Simulation summary

CeOCl (P4/nmm, tetragonal)
functional: r²SCAN+U
remark: the magnetic order is undecided
magnetic moment: 0.33 μB/atom